LAK ΔSCF on r²SCAN geometries gives an O atom (of a hydroxyl; neighbours Zn at 2.01 Å (which has 4 O), In at 2.17 Å (5 O), In at 2.30 Å (6 O); H at 1.002 Å; 1.0 Å from the defect) at interstitial H (charge +1; as a hydroxyl; nearest metals Zn at 2.2 Å, Ga at 2.5 Å, In at 2.7 Å, In at 2.7 Å and In at 2.7 Å) in amorphous oxide with a metal composition of In:Ga:Zn = 5:1:3 (remark: a learned potential made the glass; the structure isn't a minimum in HSE06; without the cell's charged background, about 0.2 eV higher per unit of positive charge) an O 1s chemical shift in binding energy, referenced to the average of all O sites in the defect-free film of 1.58 eV.